GeBiSbTe4, freestanding sheet, two layers, parallel, Te over Te by rev-vdW-DF2 (remark: doubtful) → work function 5.33 eV
Al2GeI2, freestanding sheet, two layers, parallel, I over I by r2SCAN+D3(BJ) → work function 4.48 eV
hafnium ditelluride, freestanding sheet, two layers, parallel, Te over Te by PBE+D3(BJ) → work function 4.72 eV
iron(II) bromide, freestanding sheet, two layers, parallel, Br over a deeper Br by DFT-PBE → work function 5.10 eV
Pt3Se4Te2, freestanding sheet by PBE+D3(BJ) (remark: doubtful) → work function 5.09 eV
zirconium ditelluride, freestanding sheet by DFT (LDA) → work function 5.13 eV
niobium disulfide, freestanding sheet by r2SCAN+rVV10 → work function 6.22 eV
tantalum disulfide, freestanding sheet, two layers, parallel, S over a deeper S by DFT (LDA) → work function 5.34 eV
HfSTe, freestanding sheet, two layers, parallel, Te over Hf by PBE+D3(BJ) (remark: doubtful) → work function 4.80 eV
vanadium disulfide, freestanding sheet by DFT (LDA) (remark: doubtful) → work function 6.23 eV
chromium diselenide, freestanding sheet, two layers, turned 180°, Se over Se by r2SCAN+rVV10 → work function 6.06 eV
GaScS3, freestanding sheet, two layers, parallel, S over a deeper S by PBE+D3(BJ) (remark: doubtful: the k-mesh, or the interpolation on it, may be too coarse) → work function 3.63 eV
B2CTe, freestanding sheet by rev-vdW-DF2 (remark: doubtful) → work function 3.21 eV
GeBiSbS4, freestanding sheet, two layers, parallel, S over Ge by HSE03 (remark: doubtful: the step to a band edge, which was taken from another method's bands, may not hold here) → work function 6.48 eV
carbon, freestanding sheet, two layers, parallel, C over a hollow by DFT-HSE06 (remark: doubtful) → work function 4.30 eV
NbSSe, freestanding sheet, two layers, turned 180°, Se over S by DFT (LDA) (remark: doubtful) → work function 6.08 eV
zinc indium sulfide, freestanding sheet, two layers, turned 180°, S over Zn by PBE+D3(BJ) (remark: doubtful) → work function 6.81 eV
MoSTe, sheet, two layers, parallel, Te over a hollow by r2SCAN+rVV10 (remark: doubtful) → work function 6.02 eV
Cd2AsBr, freestanding sheet, two layers, parallel, Cd over Cd by PBE+D3(BJ) (remark: doubtful) → work function 4.53 eV
titanium diselenide, freestanding sheet, two layers, parallel, Se over a deeper Se by r2SCAN+D3(BJ) → work function 5.45 eV
cobalt ditelluride, freestanding sheet by PW91 → work function 4.93 eV
GeBi2Te4, freestanding sheet, two layers, parallel, Te over a deeper Te by DFT-PBEsol (remark: doubtful) → work function 4.33 eV
BiInPBr, freestanding sheet, two layers, turned 180°, Bi over In by DFT (LDA) (remark: doubtful) → work function 5.49 eV
Ta2SiS2, freestanding sheet by PBE+D3(BJ) → work function 5.10 eV
VTeSe, freestanding sheet, two layers, turned 180°, Se over V by DFT-PBE (remark: doubtful) → work function 4.74 eV
cobalt dioxide, freestanding sheet, two layers, parallel, O over a deeper O by r2SCAN+D3(BJ) → work function 8.09 eV
tantalum diselenide, freestanding sheet, two layers, parallel, Se over a hollow by DFT-PBE → work function 5.41 eV
SnSTe, sheet, two layers, turned 180°, Te over S by r2SCAN+D3(BJ) (remark: doubtful) → work function 5.70 eV
NbSeTe, freestanding sheet, two layers, parallel, Se over a hollow by DFT (LDA) (remark: doubtful) → work function 5.33 eV
GeSSe, freestanding sheet, two layers, parallel, S over Se by DFT (LDA) (remark: doubtful) → work function 5.66 eV
SnSiCS, sheet, two layers, parallel, Sn over S by PBE+D3(BJ) (remark: doubtful) → work function 3.51 eV
TiSSe, sheet, two layers, parallel, Se over S by vdW-DF-cx → work function 5.56 eV